## BaRhCoAs2 (space group I-4m2, no. 119)
TASK results
electronic DOS in a window of about ±0.2 eV centered on the Fermi energy: 0.822 states/eV per atom

## NbMoSi (space group P-62m, no. 189)
r2SCAN results
electronic DOS in a window of about ±0.2 eV centered on the Fermi energy: 0.356 states/eV per atom

## L12 CrPd3
PBEsol results
remark: not the ground state
electronic DOS in a window of about ±0.2 eV centered on the Fermi energy: 1.314 states/eV per atom
average Fermi velocity: 2.595 10⁵ m/s
spin polarization near the Fermi level: 58.09 %
largest single-site spin moment (m_max): 2.694 Bohr magnetons

## TiMoCu6 (space group P4/mmm, no. 123)
HISS results
electronic DOS in a window of about ±0.2 eV centered on the Fermi energy: 0.317 states/eV per atom

## TiAs (space group P63/mmc, no. 194), under uniaxial strain of +4.5% in the [11-20] direction
MS0 results
electronic DOS in a window of about ±0.2 eV centered on the Fermi energy: 0.458 states/eV per atom
strain energy per atom: 15.21 meV per atom
uniaxial stress (tension positive): 6.319 GPa

## SnAs (space group P63/mmc), on the lattice of AlAs
MS1 results
electronic DOS in a window of about ±0.2 eV centered on the Fermi energy: 0.309 states/eV per atom
average Fermi velocity: 9.676 10⁵ m/s

## Cu5In (space group P-62m, no. 189)
HSE06 results
electronic DOS in a window of about ±0.2 eV centered on the Fermi energy: 0.240 states/eV per atom

## Na2SnAs2 (space group P-3m1, no. 164)
PBEsol+SOC results
electronic DOS in a window of about ±0.2 eV centered on the Fermi energy: 0.377 states/eV per atom

## GeNbSi2C3Sn (space group Cm, no. 8)
PBEsol results
electronic DOS in a window of about ±0.2 eV centered on the Fermi energy: 0.412 states/eV per atom
G_Hill: 47.30 GPa
Hill-averaged Young's modulus: 127.1 GPa
VRH Poisson's ratio: 0.344
longitudinal sound velocity vl (polycrystalline): 6.195 km s⁻¹
transverse elastic wave velocity in the polycrystal: 3.025 km s⁻¹

## IrPt2Al3 (space group Cmmm, no. 65), in the IrCu2Al3 lattice
PBEsol results
electronic DOS in a window of about ±0.2 eV centered on the Fermi energy: 0.448 states/eV per atom
intraband plasma frequency ωp (isotropic average): 6.064 eV
orientation-averaged ρλ product: 9.689 10⁻¹⁶ Ω m²

## Co2NiSi3 (space group C2/m)
rVV10 results
electronic DOS in a window of about ±0.2 eV centered on the Fermi energy: 0.584 states/eV per atom

## HfW2TiSi4 (space group Pm, no. 6)
TM results
electronic DOS in a window of about ±0.2 eV centered on the Fermi energy: 0.321 states/eV per atom

## HfSi4C5 (space group Cm, no. 8), in the GeSi4C5 lattice
HISS+SOC results
electronic DOS in a window of about ±0.2 eV centered on the Fermi energy: 0.213 states/eV per atom

## Mo6B3C (space group Amm2, no. 38), biaxial ε∥ = -1.5%, (001) plane
r2SCAN results
electronic DOS in a window of about ±0.2 eV centered on the Fermi energy: 0.489 states/eV per atom

## Ti3Ag (space group P4/mmm, no. 123)
LDA (VWN) results
electronic DOS in a window of about ±0.2 eV centered on the Fermi energy: 1.069 states/eV per atom
average Fermi velocity: 1.951 10⁵ m/s

## Ru4RhAl5 (space group P4/m, no. 83)
WC results
electronic DOS in a window of about ±0.2 eV centered on the Fermi energy: 0.697 states/eV per atom

## TlGaPAs (space group R3m, no. 160), in the InGaPAs lattice
EV93 results
electronic DOS in a window of about ±0.2 eV centered on the Fermi energy: 0.022 states/eV per atom

## TaFe4Pd (space group F-43m, no. 216)
rev-vdW-DF2 results
electronic DOS in a window of about ±0.2 eV centered on the Fermi energy: 1.054 states/eV per atom
spin polarization near the Fermi level: -25.63 %
largest single-site spin moment (m_max): 1.654 Bohr magnetons

## In2Ga (space group C2/m, no. 12), in the In2Sn lattice
SG4 results
remark: doubtful
electronic DOS in a window of about ±0.2 eV centered on the Fermi energy: 0.479 states/eV per atom

## AlLaCu (space group P4/nmm, no. 129)
r2SCAN+SOC results
electronic DOS in a window of about ±0.2 eV centered on the Fermi energy: 0.579 states/eV per atom

## Y4CS2 (space group Cmmm, no. 65)
r2SCAN results
electronic DOS in a window of about ±0.2 eV centered on the Fermi energy: 0.455 states/eV per atom

## LuIr2Al3 (space group P6/mmm, no. 191)
r2SCAN results
electronic DOS in a window of about ±0.2 eV centered on the Fermi energy: 0.510 states/eV per atom
intraband plasma frequency ωp (isotropic average): 5.301 eV
in-plane Drude plasma frequency: 4.139 eV
Drude plasma energy ħω_p along the c axis: 7.075 eV
orientation-averaged ρλ product: 11.75 10⁻¹⁶ Ω m²
ρ0λ within the basal plane: 14.83 10⁻¹⁶ Ω m²

## LaRh2GeP (space group I4mm)
r2SCAN+rVV10 results
electronic DOS in a window of about ±0.2 eV centered on the Fermi energy: 0.588 states/eV per atom

## L21 NbNi2Sn
optB86b-vdW results
electronic DOS in a window of about ±0.2 eV centered on the Fermi energy: 0.601 states/eV per atom
average Fermi velocity: 3.885 10⁵ m/s

## MoPt2-type VNi2
LDA results
electronic DOS in a window of about ±0.2 eV centered on the Fermi energy: 0.852 states/eV per atom
average Fermi velocity: 3.554 10⁵ m/s
intraband plasma frequency ωp (isotropic average): 5.449 eV
orientation-averaged ρλ product: 6.568 10⁻¹⁶ Ω m²

## MoIr2CuAl4 (space group P4mm, no. 99)
LDA results
electronic DOS in a window of about ±0.2 eV centered on the Fermi energy: 0.562 states/eV per atom
largest single-site spin moment (m_max): 0.000 Bohr magnetons

## Ca4Pd (space group Pm-3m, no. 221)
LDA results
electronic DOS in a window of about ±0.2 eV centered on the Fermi energy: 0.680 states/eV per atom

## TiNbMoZn (space group P4mm), -1% uniaxial strain along [001]
HSE06 results
electronic DOS in a window of about ±0.2 eV centered on the Fermi energy: 0.635 states/eV per atom
average Fermi velocity: 3.538 10⁵ m/s
strain energy per atom: 0.731 meV per atom
uniaxial stress (tension positive): -1.654 GPa

## CdPt2In (space group Pmm2, no. 25)
SCAN results
electronic DOS in a window of about ±0.2 eV centered on the Fermi energy: 0.255 states/eV per atom
average Fermi velocity: 11.53 10⁵ m/s

## NbW2Mo (space group Fm-3m, no. 225)
HSE06 results
electronic DOS in a window of about ±0.2 eV centered on the Fermi energy: 0.335 states/eV per atom
average Fermi velocity: 9.468 10⁵ m/s

## CaNi3Al2 (space group P6/mmm, no. 191)
revTPSS results
electronic DOS in a window of about ±0.2 eV centered on the Fermi energy: 0.333 states/eV per atom

## HgScAu2Si2 (space group P-6m2), +1.5% biaxial strain in the (0001) plane
PBEsol results
electronic DOS in a window of about ±0.2 eV centered on the Fermi energy: 0.313 states/eV per atom
average in-plane stress (σxx + σyy)/2 (tensile > 0): 2.766 GPa